First-principles data

Q: What does r2SCAN+rVV10 shifted to the HSE06 gap give for monoclinic HgGeI4 in C2/m?
A: The refractive index at 589 nm (nearly perpendicular to the bc plane) is 3.02, the refractive index at 589 nm (along b) is 3.10 and the refractive index at 589 nm (at 6° from c) is 3.16.

Task: estimate the r2SCAN meta-GGA result for hexagonal ZrTiCS in P6_3mc.
Answer: absorption of a small sphere in water (400 to 700 nm) 20 μm²/μm³ and absorption of a small sphere in water (700 to 1350 nm) 6.3 μm²/μm³

Task: estimate the r2SCAN meta-GGA result for rhombohedral BaIr3Si7 in R-3c.
Answer: mean Bader charge (Ba) 1.17 e, mean Bader charge (Ir) -1.43 e and mean Bader charge (Si) 0.45 e

Task: estimate the r2SCAN meta-GGA result for trigonal Rb3Bi(AsO4)2 in P-3m1.
Answer: hole mass (in the ab plane) 1.2 m_e and hole mass (along c) 2.0 m_e

Q: What does HSE06 hybrid DFT give for monoclinic Na2Tm2US6 in C2/m (remark: 4f levels left out)?
A: The calculated least direct gap is 2.86 eV.

Q: What does HSE06 hybrid DFT give for spinel HgAl2S4?
A: The calculated least direct gap is 2.37 eV, the calculated band gap with spin-orbit coupling is 2.33 eV and the calculated least direct gap with spin-orbit coupling is 2.33 eV.

Task: estimate the r2SCAN meta-GGA result for monoclinic Ca6ON2F3 in C2/m.
Answer: elastic constant (C46) -16.5 GPa

Task: estimate the r2SCAN+rVV10 shifted to the HSE06 gap result for C8H14F3PS in P-1.
Answer: onset of direct absorption at 1 per μm 5.28 eV, calculated onset above band gap 0.04 eV, onset of direct absorption at 10 per μm 5.46 eV, direct absorption at 589 nm 0.00 per μm and efficiency of an ideal solar cell 0.5 μm thick by direct absorption 0.0 %

Q: What does r2SCAN+rVV10 give for RbErS2 in R-3m?
A: The bulk modulus is 51 GPa.

Task: estimate the r2SCAN meta-GGA result for tetragonal Ca3YMg4 in P4/mmm.
Answer: site moments (Y) 0.16 μB

Task: estimate the r2SCAN meta-GGA result for orthorhombic Sr5NbN5 in Pbcm.
Answer: field gradient Vzz (Nb) -6.05 ×10²¹ V/m², field gradient's asymmetry (Nb) 0.45, quadrupole coupling size (Nb) 46.8 MHz and highest NQR line (Nb) 7.67 MHz

Task: estimate the r2SCAN meta-GGA result for orthorhombic BaLaPd2Sn4 in Amm2.
Answer: states at the Fermi level 0.40 per eV per atom

Q: What does r2SCAN meta-GGA give for V4GeC2S in P-6m2?
A: The volume is 11.5 Å³/atom.

Q: What does r2SCAN meta-GGA give for orthorhombic TaAlGe in F222?
A: The electrons per atom (filled shells, Ta 5d) is 4.3, the band centre from the Fermi level (filled shells, Ta 5d) is -2.06 eV, the electrons per atom (filled shells, Al 3p) is 2.1, the band centre from the Fermi level (filled shells, Al 3p) is -3.54 eV, the electrons per atom (filled shells, Ge 4s) is 1.3 and the band centre from the Fermi level (filled shells, Ge 4s) is -8.52 eV.

Q: What does r2SCAN meta-GGA give for PtSe in P42/m?
A: The nearest neighbours (Pt–Se) is 2.43 Å.

Q: What does r2SCAN meta-GGA give for tetragonal Au2Sn2Bi in P4/mbm?
A: The mean Bader basin volume (Au) is 23.8 Å³, the mean Bader basin volume (Sn) is 22.0 Å³ and the mean Bader basin volume (Bi) is 27.6 Å³.